Computed values

amorphous SiO2 with 4.1 OH/nm², reaction O-H* + Ru(EtCp)2 → O-Ru(EtCp)* + EtCpH (Ru(EtCp)2 = bis(ethylcyclopentadienyl)ruthenium) at a full inhibitor layer of HCOOH (bound by HCOOH + OH* → CHO2* + H2O; 4.1 per nm²), less one molecule per cell,, 1.45 nm² surface unit cell / optB88-vdW//r2SCAN+rVV10 (remark: not checked against measurements; from a constrained structure, not a true saddle; one patch of a glass that a learned potential made; the slab has a lower form) / TS energy relative to separated reactants: 1.67 eV / barrier height measured from the adsorbed state: 2.70 eV